With PBE+D3, we obtain for a sheet of 2H β-GaSe (2-layer slab) a CBM depth below vacuum of 3.9 eV. In the lab, GaSe (phase not stated) shows an electron affinity of 3.35 eV.
With PBE+D3, we obtain for the orthorhombic MgCd₂Zn₂Te₅ (0 1 0) surface [Imm2, no. 44] (8.9 Å slab) a CBM depth below vacuum of 3.3 eV.
Calculations on the Rh2O3(II)-type In₂O₃ (1 0 0) surface (8.0 Å slab) with PBEsol yield a CBM depth below vacuum of 4.7 eV. As measured, In2O3 (Ia-3) has an electron affinity of 4.45 eV.
Calculations on the (110) surface of LiI [Fm-3m] (12.8 Å film) with PBEsol yield a CBM depth below vacuum of 2.1 eV. As measured, LiI (Fm-3m) has an electron affinity of 1.4 eV.
With r2SCAN+rVV10, we obtain for a sheet of Hf₂Pt₂Se₃S₅ a CBM depth below vacuum of 4.8 eV.
With HSE06@PBE, we obtain for the (10-10) surface of cinnabar-type HgSe [P3121] (6.2 Å film) a CBM depth below vacuum of 4.3 eV.
With PBEsol, we obtain for the trigonal Ge₂SiC (11-20) surface [P3m1, no. 156] (8.7 Å slab) a CBM depth below vacuum of 4.5 eV.
With PBE+D3, we obtain for the tetragonal LaBiOSe₂ (1 0 0) surface [P4/nmm, no. 129] (4.1 Å slab) a CBM depth below vacuum of 4.3 eV.
Calculations on a sheet of trigonal HfSSe [P3m1, no. 156] (2-layer slab) with r²SCAN (remark: doubtful) yield a CBM depth below vacuum of 5.0 eV.
With r2SCAN+rVV10, we obtain for the trigonal InGaSb₂ (11-20) surface [P3m1, no. 156] (6.7 Å slab) a CBM depth below vacuum of 4.5 eV.
With r2SCAN+rVV10, we obtain for a sheet of orthorhombic LiBiCl₂Br₂ [Cmmm, no. 65] (1L) a CBM depth below vacuum of 3.5 eV.
With LAK, we obtain for the trigonal HgZnSeTe (11-20) surface [P3m1, no. 156] (6.5 Å slab) a CBM depth below vacuum of 4.0 eV.
Calculations on the tetragonal AlB₂N₃ (1 0 0) surface [I-4m2, no. 119] (8.1 Å slab) with WC yield a CBM depth below vacuum of 4.0 eV.
Calculations on a sheet of AlN with PBE+D3(BJ) yield a CBM depth below vacuum of 1.9 eV.
Calculations on the (001) surface of rock-salt NaF [Fm-3m] (11.7 Å film) with HSE06@PBE yield a CBM depth below vacuum of 0.9 eV.
With PBE, we obtain for the orthorhombic Zr₃VO₈ (0 0 1) surface [Immm, no. 71] (6.8 Å slab) a CBM depth below vacuum of 4.3 eV.